{"compound": "Ge₂Hf₃Ni₄Si₂", "space_group": "C2/m, No. 12", "system": "indium atom occupying a silicon lattice site, 1 in every 6 substituted", "method": "r2SCAN+SOC", "density of states within about 0.4 eV of the Fermi level [states/eV per atom]": 0.376}
{"compound": "Co₄Mn₃Pt", "space_group": "P4mm, No. 99", "system": "neutral platinum-site vacancy, 32-site supercell", "method": "r²SCAN", "density of states within about 0.4 eV of the Fermi level [states/eV per atom]": 0.838, "spin polarisation near the Fermi level [%]": -22.03, "net spin moment of the cell [μB]": 69.75, "largest spin moment on one atom [μB]": 3.327}
{"compound": "AlMn₂", "space_group": "I4/mmm, No. 139", "system": "(101) facet, 10.5 Å thick film", "method": "HSE", "remark": "doubtful", "calculated band gap [eV]": 0.00}
{"compound": "HfPt₂S₃Se₃", "space_group": "Cm, No. 8", "system": "two-dimensional structure, N = 3 layers", "method": "HSE06+D3", "calculated smallest direct gap [eV]": 1.329}
{"compound": "Ga₆Sn", "space_group": "P4/nbm, No. 125", "system": "(101) facet, 9.4 Å thick film", "method": "HSE03", "calculated band gap [eV]": 0.00}
{"compound": "ErIr₂Si₂", "space_group": "I4/mmm, No. 139", "system": "neutral erbium-site vacancy, 25-site supercell", "method": "HSE", "remark": "doubtful", "density of states within about 0.4 eV of the Fermi level [states/eV per atom]": 0.259}
{"compound": "HfMnRuTi", "space_group": "F-43m, No. 216", "method": "MACE-MPA-0 (machine-learned potential)", "volume [Å³ per atom]": 15.3}
{"compound": "Ni₇V", "space_group": "P-6m2, No. 187", "system": "neutral vanadium-on-nickel antisite (site 1 of 3), 24-site supercell", "method": "GGA-PBEsol", "density of states within about 0.4 eV of the Fermi level [states/eV per atom]": 1.258}
{"compound": "AsSc₃Te₃", "space_group": "P2₁/m, No. 11", "method": "GGA-PBEsol", "volume [Å³ per atom]": 25.5}
{"compound": "GeHf₂", "space_group": "I4/mcm, No. 140", "method": "HSE03", "density of states within about 0.2 eV of the Fermi level [states/eV per atom]": 0.284}
{"compound": "At₄Au₂Zn", "space_group": "I-42m, No. 121", "system": "(101) facet, 17.1 Å thick film", "method": "r²SCAN", "ionization potential [eV]": 5.18}
{"compound": "InMoO₄", "space_group": "Cmmm, No. 65", "method": "GGA-PBEsol", "remark": "without LO-TO splitting", "highest zone-center phonon frequency [cm⁻¹]": 776}